formula	symmetry	method	volume [A^3/atom]
BaLaO$_{2}$Cl	P4mm	BLYP	27.3
BaLaZn$_{2}$Sb$_{2}$	P$\bar{3}$m1	WC	27.6